Compound & Symmetry & Case & Theory & net cell magnetic moment change ΔM for one added He atom [Bohr magnetons] \\
\hline
double perovskite Gd$_2$MgIrO$_6$ & - & He interstitial & r2SCAN & 0.00 \\
Zr$_6$In$_2$N & Fm-3m, cubic & He interstitial & r2SCAN & -2.02 \\